DFT results

[r²SCAN+D4] ScAsS₃ (P2₁/m): average volume per atom = 22 A^3/atom